{"formula": "strontium iron nitride Sr2FeN2", "sg": "C2/m", "xc": "r2SCAN meta-GGA", "C44 [GPa]": 24.2, "C55 [GPa]": 25.9, "C66 [GPa]": 28.2, "C15 [GPa]": 13.6, "C25 [GPa]": -5.5, "C35 [GPa]": 19.6}
{"formula": "In2MoTeO8", "sg": "Cmmm", "xc": "r2SCAN meta-GGA", "n(In 5s) per atom summed over filled states": 0.5, "In 5s-band center vs. EF (occupied states) [eV]": -7.37, "n(In 5p) per atom summed over filled states": 0.7, "In 5p-band center vs. EF (occupied states) [eV]": -5.74, "n(Mo 4d) per atom summed over filled states": 3.6, "Mo 4d-band center vs. EF (occupied states) [eV]": -4.84}
{"formula": "Mg2In2SeS4", "sg": "P-3m1", "xc": "r²SCAN+rVV10", "E(VB) − E(VB−1) [eV]": 0.00}
{"formula": "MnPd3Cu4 intermetallic", "sg": "Immm", "xc": "r2SCAN meta-GGA", "C11 [GPa]": 202, "C12 [GPa]": 136, "C13 [GPa]": 143, "C22 [GPa]": 214, "C23 [GPa]": 137, "C33 [GPa]": 206}
{"formula": "YAu3Al7", "sg": "R-3c", "xc": "r2SCAN meta-GGA", "formation energy per atom [eV per atom]": -0.6}
{"formula": "barium copper zinc oxide Ba2CuZnO4", "sg": "P4/mmm", "xc": "r²SCAN+U", "Bader volume averaged over Ba sites [Å³]": 24.3, "Bader volume averaged over Cu sites [Å³]": 10.1, "Bader volume averaged over Zn sites [Å³]": 22.6, "Bader volume averaged over O sites [Å³]": 14.7}
{"formula": "terbium telluride Tb2Te3", "sg": "Fddd", "xc": "r²SCAN+rVV10", "remark": "4f levels left out", "E_hull [meV/atom]": 0.0, "density [g cm⁻³]": 6.70, "formation energy per atom including spin-orbit coupling [eV per atom]": -1.667}
{"formula": "Ta3Nb6Pt intermetallic", "sg": "P21/m", "xc": "r2SCAN meta-GGA", "Fermi-level DOS including spin-orbit effects [per eV per atom]": 0.86, "cohesive energy with SOC [eV per atom]": 6.76}
{"formula": "Ni2TaAl intermetallic", "sg": "P63/mmc", "xc": "r2SCAN meta-GGA", "bulk elastic modulus [GPa]": 208}
{"formula": "strontium copper sulfide Sr2Cu2S3", "sg": "C2/m", "xc": "r2SCAN meta-GGA", "E(VB) − E(VB−1) [eV]": 0.00}
{"formula": "YNi2Zn10 intermetallic", "sg": "Cmcm", "xc": "r2SCAN meta-GGA", "Fermi-level DOS projected onto Y 4d orbitals (per eV per Y atom)": 1.09, "Fermi-level DOS projected onto Ni 3d orbitals (per eV per Ni atom)": 0.56, "Fermi-level DOS projected onto Zn 3d orbitals (per eV per Zn atom)": 0.010}
{"formula": "Ga5I4Br", "sg": "I4", "xc": "HSE06 hybrid DFT", "computed bandgap [eV]": 1.8}